Simulation summary

α-cristobalite SiO2(101) with 2.4 OSiMe3 and 2.4 OH per nm², surface Si atom (bonded to O and 2 C, and to O of the adsorbate; 1.4 Å below the adsorbate-free surface's top heavy atom) beside reacted CF3COOH (turned into C3H4F3O2 (with CH3 from the slab, on Si)), coverage 0.61 per nm² by HSE06 ΔSCF on r2SCAN+rVV10 geometries (remark: its lab check passed, but had no case like this; one of several forms of this termination; other products may be lower) -> Si 2p3/2 core-level binding energy (CLBE, from the surface's pre-adsorption vacuum level, aligned to one measured peak) 106.50 eV, silicon 2p3/2 core-electron binding energy shift (ΔCEBE) from the same level in the substrate -1.37 eV
(OH + H)/Si(100)-(2×1) (one pair per dimer, all OH on one side of the row), surface Si atom (bonded to O and 2 Si, and to C of the adsorbate; 1.4 Å below the adsorbate-free surface's top heavy atom) beside reacted CO (inserted into a surface Si-Si bond), adsorbed at a surface density of 0.85 × 10¹⁴ per cm² by HSE06 ΔSCF on r2SCAN+rVV10 geometries (remark: other products may be lower) -> Si 2p3/2 core-level binding energy (CLBE, from the surface's pre-adsorption vacuum level, aligned to one measured peak) 104.61 eV, silicon 2p3/2 core-electron binding energy shift (ΔCEBE) from the same level in the substrate 0.93 eV